Computed values

| Formula | Case | Method | Remark | Result |
|---|---|---|---|---|
| the reaction Ru(EtCp)(dmpd)* → Ru(dmpd)* + (EtCp)* on Ru(10-15) | dmpd: 2,4-dimethylpentadienyl | rev-vdW-DF2 | this method missed its lab check; DFT didn't follow the whole path; an earlier saddle may be higher; the top lies below the separated reactants or products | activation barrier relative to the adsorbed reactant -0.07 eV; transition-state energy relative to the gas-phase reactant -4.19 eV |
| the reaction CH3C(O)CHCHCHCHCH* → CH2C(O)CHCHCHCHCH* + H* on Mo(110) | - | r2SCAN+rVV10//rev-vdW-DF2 | the same calculation in rev-vdW-DF2 missed its lab check | activation barrier relative to the adsorbed reactant 0.78 eV |